ordered Ba0.5Sr0.5TiO3 (space group P4/mmm, tetragonal) (ε_biax = -0.5% in the (110) plane) was studied in GLLB-SC, where its mean electron effective mass equals 0.76 electron masses.

Within PBE+D3(BJ), InGaCdO4 (space group R3m, rhombohedral) (strained +2.25% in shear between [1-100] and [11-20]) (remark: doubtful: differences from other cells or methods may come from unequal k-meshes, smearings or other settings) is found to have a mean electron effective mass of 0.14 electron masses.

Within GGA-PBE, zinc-blende AlAs (space group F-43m) (+1.5% shear strain between [001] and [110]) (remark: doubtful) is found to have a mean electron effective mass of 0.32 electron masses. In experiments on unstrained AlAs (zincblende, F-43m), the electron mass is 0.35 m_e (300 K).

Within r²SCAN, CdSiCS (space group P3m1, trigonal) (-1.5% [0001] uniaxial strain) is found to have a mean electron effective mass of 0.32 electron masses.

KYO2 (space group R-3m, rhombohedral) (using the KBiO2 cell parameters) was studied in GGA-PBE, where its mean electron effective mass equals 0.44 electron masses.

KLaTi2O6 (space group P4/mmm, tetragonal) was studied in r²SCAN (remark: doubtful), where its mean electron effective mass equals 0.66 electron masses.

HfSiC2 (space group P3m1) was studied in GGA-PBEsol (remark: doubtful), where its mean electron effective mass equals 0.78 electron masses.

Within rev-vdW-DF2, ordered Mg2Ge0.5Si0.5O4 (space group P3m1, trigonal) ([0001] axis strained by +1.6%, remaining dimensions unchanged) is found to have a mean electron effective mass of 0.40 electron masses.